First-principles data

clean Si(100)-p(2×2) with buckled dimers, surface Si atom (bonded to 3 Si, and to Zn of the adsorbate; 0.2 Å below the adsorbate-free surface's top heavy atom) beside reacted ZnMe2 (split into CH3Zn (on Si) and CH3 (on Si)), coverage 0.85 per nm²
functional: r2SCAN+rVV10
remark: other products may be lower
minimum bond distance r_min(Si–Si): 2.36 Å
longest Si–Si bond: 2.41 Å
d(Si–Zn_ads): 2.33 Å